First-principles data

Pb2Zn3Ag3 in No. 25
functional: DFT (PBE)
DOS near EF (about ±0.2 eV): 0.343 states/eV per atom

Ti3HfO8 in No. 8
functional: GW (G0W0 from PBE)
calculated smallest valence-to-conduction band gap at the same k-point: 4.784 eV

Zn4Te3S in P-43m, -2.4% biaxial strain in the (001) plane
functional: DFT (PBEsol)
lowest optical phonon frequency at Γ (imaginary shown as negative): 54.46 cm⁻¹

Ga3AlSb4 in No. 215
functional: PET-MAD-S 1.6 (machine-learned potential)
volume: 29.1 Å3/atom

ZnSiN2 in No. 156, +2% uniaxial strain along [0001], other dimensions held
functional: DFT (PBE)
average nearest-neighbor distance ⟨dNN⟩: 1.803 Å
distance from silicon to the closest atom in its first coordination shell: 1.672 Å
maximum distance from Si to its first-shell neighbors: 1.672 Å

ZrSSe, sheet
functional: DFT (PBEsol)
average nearest-neighbor distance ⟨dNN⟩: 2.590 Å
height difference Δz between the highest and lowest atoms: 3.027 Å
unit-cell parameter a: 3.686 Å
mean distance d_avg of the 6 nearest atoms from the Zr site: 2.613 Å

Nb2SrBaO6 in No. 123
functional: MACE-MPA-0 (machine-learned potential)
bulk modulus: 163 GPa

PtCo10Fe3 in No. 156
functional: DFT (PBE)
net magnetic moment μ: 1.67 Bohr magnetons per atom